Compound & System & Method & Remark & Result \\
\hline
aqueous cleavage of the Si-O bond of SiF2-O in the ring SiF2O(SiH2O) (a cluster model of strained SiO2) by water & microsolvated by 3 additional waters, in pure water, associative channel & LC-ωPBE-D3(BJ)/SMD//B3LYP-D4 & this method missed its lab check; rough, as its top isn't a saddle & Gibbs free energy barrier at 25 °C (largest rise from the reactants or any preceding minimum) 25.9 kJ/mol; log10(k$_{Eyring}$/s⁻¹) per bond at 25 °C in pure water 8.3 \\
aqueous cleavage of the Si-O bond of Si(CH=CH2)(OH)2-OSiH3 (a cluster model of a low-k film or a silane's monolayer) by F⁻ & 1 M etchant, 3 more waters treated explicitly, associative channel & DLPNO-CCSD(T)/CBS//B3LYP-D4 plus ωB97M-V/SMD solvation & this method missed its lab check & Gibbs free energy barrier at 25 °C (largest rise from the reactants or any preceding minimum) 63.5 kJ/mol; log10(k$_{Eyring}$/s⁻¹) per bond at 25 °C with 1 mol/L etchant 1.7 \\